{"formula": "Mg₃S₂Se(010)", "sg": "Immm, #71", "case": "10.6 Å thick film", "xc": "hybrid DFT (HSE06)", "calculated electronic band gap [eV]": 3.17}
{"formula": "Be3SeS2", "sg": "C2/m", "xc": "sX-LDA", "remark": "doubtful: it includes the strain energy of another functional's geometry", "mixing energy relative to BeSe and BeS in the P3̄m1 structure [meV per atom]": 2.788}
{"formula": "HfZrSnS6", "sg": "R3", "xc": "TASK", "average electron effective mass [mₑ]": 0.60}
{"formula": "zincblende HgS", "case": "point defect Au_{Hg}, 1-in-27 replacement", "xc": "r²SCAN+D3(BJ)", "remark": "doubtful", "net spin magnetic moment per cell [Bohr magnetons]": 0.316, "maximum atom-resolved spin moment [Bohr magnetons]": 0.060}
{"formula": "PbSn₃Se₄", "sg": "Cmmm, #65", "case": "point defect V_{Pb}⁰, 32-atom supercell, referenced to the pure elements", "xc": "OFR2", "remark": "doubtful: it includes the strain energy of another functional's geometry", "defect formation enthalpy ΔHf [eV]": 1.54}
{"formula": "L12 TiAl₃", "xc": "PET-OMAD-S (machine-learned potential)", "formation energy from the elements [eV atom⁻¹]": -0.37, "observed": "TiAl3 (DO22, I4/mmm): formation enthalpy -146.4 kJ/mol, or -0.3793 eV/atom (298 K)"}
{"formula": "Ti5CrRh4", "sg": "P4/mmm", "case": "(110) surface, 6.3 Å film", "xc": "DFT (PBEsol)", "WF [eV]": 4.30}
{"formula": "Sr₄CaCdN₂Bi₂", "sg": "P4/mmm, #123", "xc": "hybrid DFT (HSE06)", "volume [Å³ per atom]": 26.1}
{"formula": "TaW₃Mo₂N₆", "sg": "P3m1, #156", "xc": "SevenNet-0 (machine-learned potential)", "GH [GPa]": 33.91, "Young's modulus E in the Hill approximation [GPa]": 97.35, "elastic tensor component C11 [GPa]": 304.0, "elastic tensor component C12 [GPa]": 197.2, "elastic tensor component C13 [GPa]": 201.9, "elastic tensor component C33 [GPa]": 515.9}
{"formula": "Hf₂WPb", "sg": "P4/mmm, #123", "xc": "PET-OMat-S (machine-learned potential)", "remark": "doubtful: it relaxed to a cell whose proportions differ from the given one's by over 8%", "volume [Å³ per atom]": 21.2}
{"formula": "MgZnFe₂Pd₁₂", "sg": "I4/mmm, #139", "xc": "TM", "electronic density of states near the Fermi level (within about 0.4 eV) [states/eV per atom]": 0.819, "spin polarisation near the Fermi level [%]": -13.55, "maximum atom-resolved spin moment [Bohr magnetons]": 3.259}
{"formula": "SnGe2Si9", "sg": "Cm", "case": "neutral F interstitial, 36-atom cell, from the pure elements", "xc": "DFT (PBEsol)", "defect formation enthalpy ΔHf [eV]": -1.84}
{"formula": "SrLaZn₂Si₂", "case": "(112̄0) slab, approximately 8 Å thick, indexed in the ordered unit cell, with Ce on the outermost La sites", "xc": "DFT (r2SCAN)", "remark": "doubtful: the cells may be in different spin or electronic states, so their differences needn't come from the stated change", "WF [eV]": 3.48}
{"formula": "Pb₂CdSe₂Te", "sg": "Immm, #71", "case": "point defect V_{Te}⁰, 30-atom supercell, referenced to the pure elements", "xc": "DFT-LDA", "remark": "doubtful: it includes the strain energy of another functional's geometry", "defect formation enthalpy ΔHf [eV]": 2.28}
{"formula": "CsRb₄CuSb₂", "sg": "R3̄m, #166", "xc": "hybrid DFT (HSE06)", "volume [Å³ per atom]": 41.5}
{"formula": "Ga₄TeSeS₂", "case": "nanosheet", "xc": "DFT (r2SCAN)", "remark": "doubtful", "electron affinity [eV]": 3.65}
{"formula": "ScNbCo₄", "sg": "F4̄3m, #216", "case": "point defect V_{Sc}⁰, calculated in a cell of 24 atoms", "xc": "DFT (PBEsol)", "electronic density of states near the Fermi level (within about 0.4 eV) [states/eV per atom]": 1.308}
{"formula": "Zn₄SSe₃(010)", "sg": "Cm, #8", "case": "7.9 Å thick film", "xc": "SevenNet-0 (machine-learned potential)", "surface formation energy [J m-2]": 0.35}
{"formula": "NbVMo₆", "sg": "P4/mmm, #123", "case": "point defect Re_{Mo} (site 2 of 3), 1-in-24 replacement", "xc": "DFT (PBEsol)", "energy of substitution [eV]": -0.23}
{"formula": "Ti2Cu3Al3", "sg": "Pmmm", "case": "Hg substituting for Al (site 2 of 3), 1 in 12", "xc": "hybrid DFT (HSE06)", "electronic density of states near the Fermi level (within about 0.4 eV) [states/eV per atom]": 0.562}
{"formula": "V₄GeSiN₂", "sg": "P6̄m2, #187", "case": "point defect Al_{Ge}, 1-in-4 replacement", "xc": "hybrid DFT (HSE06)", "electronic density of states near the Fermi level (within about 0.4 eV) [states/eV per atom]": 0.542}
{"formula": "Sc₆TeS₄", "sg": "C2/m, #12", "xc": "DFT (PBEsol)", "K0 [GPa]": 90}
{"formula": "PdAsO₄(110)", "sg": "I4₁md, #109", "case": "6.9 Å thick film", "xc": "hybrid DFT (HSE06)", "electronic density of states near the Fermi level (within about 0.2 eV) [states/eV per atom]": 0.330}
{"formula": "V₃Mn₂Al₂", "sg": "R3̄m, #166", "case": "point defect Vac_{Al}⁰, calculated in a cell of 28 atoms", "xc": "MGGAC", "remark": "doubtful", "electronic density of states near the Fermi level (within about 0.4 eV) [states/eV per atom]": 0.586, "maximum atom-resolved spin moment [Bohr magnetons]": 3.314}
{"formula": "BaZrPd₂Sb₂(112̄0)", "sg": "P3̄m1, #164", "case": "9.1 Å thick film", "xc": "DFT (PBEsol)", "electronic density of states near the Fermi level (within about 0.2 eV) [states/eV per atom]": 0.438}
{"formula": "AlSnS₂(100)", "sg": "I4/mcm, #140", "case": "3.9 Å thick film", "xc": "r²SCAN+SOC", "remark": "doubtful", "electronic density of states near the Fermi level (within about 0.2 eV) [states/eV per atom]": 0.387}
{"formula": "TaNb₃Mo(010)", "sg": "P1̄, #2", "case": "10.3 Å thick film", "xc": "HISS+SOC", "WF [eV]": 3.72}
{"formula": "Sr₂Pt₂AlGa₃Si₂", "sg": "C2, #5", "xc": "DFT (r2SCAN)", "volume [Å³ per atom]": 19.7}
{"formula": "MgCd₂Zn₃Te₆", "sg": "Pmm2, #25", "case": "point defect V_{Zn}⁰ (site 3 of 3), calculated in a cell of 24 atoms", "xc": "DFT (PBEsol)", "remark": "doubtful", "net spin magnetic moment per cell [Bohr magnetons]": 0.148, "maximum atom-resolved spin moment [Bohr magnetons]": 0.037}
{"formula": "delafossite LaCuO2", "sg": "R-3m", "xc": "DSH", "calculated largest energy gap near the Fermi level [eV]": 4.721, "calculated HOMO-LUMO gap [eV]": 4.721}
{"formula": "D022 NbPd3", "sg": "I4/mmm", "case": "Sn substituting for Pd (site 1 of 2), 1 in 27", "xc": "SCAN+rVV10", "remark": "doubtful: it includes the strain energy of another functional's geometry", "energy of substitution [eV]": 0.21}
{"formula": "CaNi2RuO6", "sg": "R3", "xc": "DFT (r2SCAN)", "remark": "doubtful", "electronic density of states near the Fermi level (within about 0.4 eV) [states/eV per atom]": 0.251, "spin polarisation near the Fermi level [%]": 64.65}